{"compound": "ScAgAl2", "space_group": "P4/mmm", "method": "r2SCAN", "average Bader volume per Sc atom [Å³]": 11.4, "average Bader volume per Ag atom [Å³]": 23.5, "average Bader volume per Al atom [Å³]": 17.8}
{"compound": "La3Zn8Al3", "space_group": "Immm", "method": "r2SCAN", "average Bader volume per La atom [Å³]": 22.5, "average Bader volume per Zn atom [Å³]": 19.5, "average Bader volume per Al atom [Å³]": 17.7}
{"compound": "Ba8PdAgAu2", "space_group": "P2/m", "method": "r2SCAN", "average Bader volume per Ba atom [Å³]": 45.4, "average Bader volume per Pd atom [Å³]": 50.2, "average Bader volume per Ag atom [Å³]": 57.5, "average Bader volume per Au atom [Å³]": 57.1}
{"compound": "NaLiFe2Si4O12", "space_group": "C2", "method": "r2SCAN+U", "average Bader volume per Na atom [Å³]": 7.7, "average Bader volume per Li atom [Å³]": 3.6, "average Bader volume per Fe atom [Å³]": 7.6, "average Bader volume per Si atom [Å³]": 2.7, "average Bader volume per O atom [Å³]": 14.6}
{"compound": "K2SrTh2Mo6O24", "space_group": "P-1", "method": "r2SCAN", "average Bader volume per K atom [Å³]": 19.4, "average Bader volume per Sr atom [Å³]": 16.9, "average Bader volume per Th atom [Å³]": 17.2, "average Bader volume per Mo atom [Å³]": 9.0, "average Bader volume per O atom [Å³]": 14.7}
{"compound": "HfZr4Ru", "space_group": "C2/m", "method": "r2SCAN", "average Bader volume per Hf atom [Å³]": 20.2, "average Bader volume per Zr atom [Å³]": 19.1, "average Bader volume per Ru atom [Å³]": 28.5}
{"compound": "Zr3Zn2Al4", "space_group": "C2/m", "method": "r2SCAN", "average Bader volume per Zr atom [Å³]": 16.2, "average Bader volume per Zn atom [Å³]": 21.3, "average Bader volume per Al atom [Å³]": 16.8}
{"compound": "Rb5CuP2", "space_group": "R-3m", "method": "r2SCAN+rVV10", "average Bader volume per Rb atom [Å³]": 28.7, "average Bader volume per Cu atom [Å³]": 22.5, "average Bader volume per P atom [Å³]": 44.1}
{"compound": "Au12Zn3In", "space_group": "P4/mmm", "method": "r2SCAN", "average Bader volume per Au atom [Å³]": 18.6, "average Bader volume per Zn atom [Å³]": 11.6, "average Bader volume per In atom [Å³]": 15.4}
{"compound": "CsCaMnCl6", "space_group": "C2", "method": "r2SCAN+U+rVV10", "average Bader volume per Cs atom [Å³]": 39.0, "average Bader volume per Ca atom [Å³]": 13.2, "average Bader volume per Mn atom [Å³]": 9.6, "average Bader volume per Cl atom [Å³]": 33.1}
{"compound": "ScNbAs", "space_group": "Pnma", "method": "r2SCAN", "average Bader volume per Sc atom [Å³]": 11.7, "average Bader volume per Nb atom [Å³]": 19.2, "average Bader volume per As atom [Å³]": 24.0}
{"compound": "Ba2Pd3SnSb4", "space_group": "P-4m2", "method": "r2SCAN+rVV10", "average Bader volume per Ba atom [Å³]": 26.6, "average Bader volume per Pd atom [Å³]": 22.8, "average Bader volume per Sn atom [Å³]": 25.4, "average Bader volume per Sb atom [Å³]": 27.6}
{"compound": "ZnMoF6", "space_group": "P-31c", "method": "r2SCAN+U", "average Bader volume per Zn atom [Å³]": 8.5, "average Bader volume per Mo atom [Å³]": 10.4, "average Bader volume per F atom [Å³]": 13.9}
{"compound": "Pd5AlI2", "space_group": "I4/mmm", "method": "r2SCAN+rVV10", "average Bader volume per Pd atom [Å³]": 17.5, "average Bader volume per Al atom [Å³]": 6.7, "average Bader volume per I atom [Å³]": 34.0}
{"compound": "Ba2SrCaAu", "space_group": "P4/mmm", "method": "r2SCAN", "average Bader volume per Ba atom [Å³]": 41.6, "average Bader volume per Sr atom [Å³]": 71.4, "average Bader volume per Ca atom [Å³]": 38.7, "average Bader volume per Au atom [Å³]": 55.8}
{"compound": "Cs2Cd2Te2S", "space_group": "C2/m", "method": "r2SCAN+rVV10", "average Bader volume per Cs atom [Å³]": 39.8, "average Bader volume per Cd atom [Å³]": 22.6, "average Bader volume per Te atom [Å³]": 49.3, "average Bader volume per S atom [Å³]": 33.3}
{"compound": "dhcp Pr", "space_group": "P63/mmc", "method": "r2SCAN", "average Bader volume per Pr atom [Å³]": 36.7}
{"compound": "TiPd5Al2", "space_group": "I4/mmm", "method": "r2SCAN", "average Bader volume per Ti atom [Å³]": 10.0, "average Bader volume per Pd atom [Å³]": 18.7, "average Bader volume per Al atom [Å³]": 6.1}
{"compound": "Ba2LuWO6", "space_group": "R-3m", "method": "r2SCAN+U", "average Bader volume per Ba atom [Å³]": 22.3, "average Bader volume per Lu atom [Å³]": 11.3, "average Bader volume per W atom [Å³]": 9.4, "average Bader volume per O atom [Å³]": 13.3}
{"compound": "double perovskite Sr2GdRuO6", "method": "r2SCAN", "average Bader volume per Sr atom [Å³]": 16.6, "average Bader volume per Gd atom [Å³]": 13.9, "average Bader volume per Ru atom [Å³]": 9.7, "average Bader volume per O atom [Å³]": 13.7}
{"compound": "Rb2AgCoO4", "space_group": "Amm2", "method": "r2SCAN+U", "average Bader volume per Rb atom [Å³]": 27.0, "average Bader volume per Ag atom [Å³]": 20.3, "average Bader volume per Co atom [Å³]": 14.1, "average Bader volume per O atom [Å³]": 16.9}
{"compound": "K2PuBr2Cl4", "space_group": "C2/m", "method": "r2SCAN+U", "average Bader volume per K atom [Å³]": 23.3, "average Bader volume per Pu atom [Å³]": 18.2, "average Bader volume per Br atom [Å³]": 42.2, "average Bader volume per Cl atom [Å³]": 35.4}
{"compound": "C24H27NO6", "space_group": "P1", "method": "r2SCAN+rVV10", "average Bader volume per C atom [Å³]": 9.5, "average Bader volume per H atom [Å³]": 6.0, "average Bader volume per O atom [Å³]": 16.9, "average Bader volume per N atom [Å³]": 13.2}
{"compound": "Sr5MnN5", "space_group": "C2/m", "method": "r2SCAN", "average Bader volume per Sr atom [Å³]": 22.7, "average Bader volume per Mn atom [Å³]": 7.9, "average Bader volume per N atom [Å³]": 19.5}
{"compound": "Ni5Zn2Al", "space_group": "I4/mmm", "method": "r2SCAN", "average Bader volume per Ni atom [Å³]": 12.6, "average Bader volume per Zn atom [Å³]": 11.0, "average Bader volume per Al atom [Å³]": 5.3}
{"compound": "Ba5In2Bi", "space_group": "I4/mcm", "method": "r2SCAN", "average Bader volume per Ba atom [Å³]": 36.6, "average Bader volume per In atom [Å³]": 52.2, "average Bader volume per Bi atom [Å³]": 66.4}
{"compound": "Zr4Pd3Pt", "space_group": "Pm", "method": "r2SCAN", "average Bader volume per Zr atom [Å³]": 14.4, "average Bader volume per Pd atom [Å³]": 22.9, "average Bader volume per Pt atom [Å³]": 25.7}
{"compound": "PdPtAu2", "space_group": "R3m", "method": "r2SCAN", "average Bader volume per Pd atom [Å³]": 15.2, "average Bader volume per Pt atom [Å³]": 16.8, "average Bader volume per Au atom [Å³]": 16.5}
{"compound": "Ca2RhGa6", "space_group": "C2/m", "method": "r2SCAN", "average Bader volume per Ca atom [Å³]": 13.7, "average Bader volume per Rh atom [Å³]": 22.8, "average Bader volume per Ga atom [Å³]": 19.7}
{"compound": "Ag8Zn2Ga", "space_group": "C2/m", "method": "r2SCAN", "average Bader volume per Ag atom [Å³]": 17.4, "average Bader volume per Zn atom [Å³]": 13.6, "average Bader volume per Ga atom [Å³]": 15.5}
{"compound": "Fr2Ti2O5", "space_group": "C2/m", "method": "r2SCAN+U", "average Bader volume per Fr atom [Å³]": 35.9, "average Bader volume per Ti atom [Å³]": 7.8, "average Bader volume per O atom [Å³]": 16.2}
{"compound": "TiFe4Ga3", "space_group": "Pmmm", "method": "r2SCAN", "average Bader volume per Ti atom [Å³]": 10.1, "average Bader volume per Fe atom [Å³]": 13.2, "average Bader volume per Ga atom [Å³]": 14.6}